- C16H14FeN6S4 [P-1]: r2SCAN+rVV10 and HSE06 high-frequency dielectric constant 3.10, ε_ion 1.40, n 1.76, double refraction 0.169, normal-incidence reflectance below the band gap 0.076, electronic contribution to the polarizability 47.4 Å³ per formula unit
- Mg6MnSe8 [Fm-3m]: r2SCAN and HSE06 band center of the strongest IR absorption 210 cm^-1, IR intensity of the most intense mode 3740 km/mol, total IR intensity 6019 km/mol, highest infrared-active longitudinal optical mode frequency 306 cm^-1
- CaTiTeO6 [P312]: r²SCAN (remark: signs depend on the cell's orientation) r22^el -0.71 pm/V, r41^el 0.00 pm/V
- nonacobalt octasulfide [Fm-3m]: r²SCAN ΔHf -0.4 eV atom⁻¹ [expt.: formation enthalpy = -820 kJ/mol]